Computed values

tetragonal CuIr<sub>2</sub>Nb(100) in I4/mmm, tetragonal, 3.9 Å slab | vdW-DF3-opt1 | work function 5.20 eV
Hf<sub>2</sub>S<sub>4</sub>Se<sub>2</sub>Zr, v<sub>S</sub><sup>0</sup> (site 3 of 4) in a sheet, 27-atom supercell | r2SCAN+D3(BJ)-ATM | work function 4.89 eV
monoclinic As<sub>7</sub>Ga<sub>6</sub>In in Cm, monoclinic, v<sub>Ga</sub><sup>0</sup> (site 5 of 6), relative to the pure elements, supercell of 42 atoms | PBEsol+D3(BJ) (remark: doubtful: it includes the strain energy of another functional's geometry) | defect formation energy 3.40 eV
triclinic Br<sub>2</sub>Cl<sub>9</sub>Ru<sub>4</sub>Se in P1, triclinic, intermediate pair | r2SCAN+D3(BJ) | density of states within about 0.4 eV of the Fermi level 0.624 states/eV per atom
K3ScTa2O9 in P-3m1, W substituting for Ta, 1 in 6 | PBEsol | substitution energy 0.13 eV
HISr, Se<sub>I</sub> in a sheet, 1/8 substitution | LDA (remark: doubtful: it includes the strain energy of another functional's geometry) | substitution energy 2.38 eV
tetragonal Ag<sub>4</sub>Se<sub>5</sub>Sn(001) in I4/m, tetragonal, 8.2 Å slab | PBEsol | work function 4.85 eV
VMo2TaS8 in Pmm2, neutral Mo vacancy (site 2 of 2), 24-atom cell | r2SCAN+D3(BJ) (remark: doubtful: the cell, or its vacuum, may be too small for this result) | mean outward shift of the defect site's first shell of neighbours 0.119 Å | largest shift of a host atom 0.649 Å